Calculated properties

Compound	Space group	Case	Theory	Remark	Result
CaSeTe₃Zn₃	R3m	under an applied pressure of 4 GPa	r2SCAN meta-GGA	-	length of lattice vector a 4.266 angstrom; cell length c 42.73 angstrom; volumetric mass density 5.164 g/cm3; ⟨dNN⟩ 2.561 angstrom; d_min(Te–first shell) 2.584 angstrom; largest Te–ligand distance in the first coordination shell 2.613 angstrom
BaI₆K₂Sr	C2/m	-	DFT-LDA	doubtful: it includes the strain energy of another functional's geometry	mixing enthalpy with respect to Cmcm KSrI₃ and Cmcm KBaI₃ 0.020 meV per atom